Calculated properties

When a vacancy of Ni in amorphous Zr61Ni39 (mean over sites) is calculated with RPBE on r2SCAN geometries (remark: not checked against measurements; a learned potential made the glass; only 2 sites gave a value; sites were chosen for an easy hop of the host's atom), the barrier for a neighbouring Ni atom to hop in is 0.20 eV.
We ran PBEsol on r2SCAN geometries on a single Ni vacancy in amorphous Ni₆₀Nb₄₀ (site-averaged) (remark: not checked against measurements; a learned potential made the glass; only 2 sites gave a value; sites were chosen for an easy hop of the host's atom) and found that its barrier for a neighbouring Ni atom to hop in is 0.30 eV.
We ran PBEsol on r2SCAN geometries on a vacancy of Ni in amorphous Ni50Zr50 (mean over sites) (remark: not checked against measurements; a learned potential made the glass; only 2 sites gave a value; sites were chosen for an easy hop of the host's atom) and found that its barrier for a neighbouring Ni atom to hop in is 0.41 eV.